{"compound": "w-AlN", "system": "Si_Al-N_i, charge +1, spin 1/2, about Cs symmetry, nucleus: Al with 5 N at 1.90 to 2.17 Å, 2.17 Å from the atom with the most spin", "method": "r²SCAN on HSE06 geometries", "remark": "the sign means little, as η is near 1", "e²qQ/h of ²⁷Al [MHz]": -3.44}
{"compound": "sapphire (Al2O3)", "system": "C_O-Ge_Al, charge +1, spin 1, about C1 symmetry, nucleus: Al with 5 O at 1.79 to 1.99 Å and 1 C at 2.19 Å, 2.19 Å from the atom with the most spin", "method": "HSE", "remark": "the sign means little, as η is near 1", "e²qQ/h of ²⁷Al [MHz]": 4.05, "nuclear quadrupole coupling asymmetry η": 0.92}